Computed values

| Crystal | Symmetry | Case | Theory | Remark | Surface formation energy [J m-2] |
|---|---|---|---|---|---|
| MoAg | P21/m | (010) surface, 6.1 Å film | MACE-MPA-0 (machine-learned potential) | - | 1.55 |
| NbW2Mo2 | Cm | (010) surface, 9.0 Å film | r2SCAN | doubtful: it includes the strain energy of another functional's geometry | 3.10 |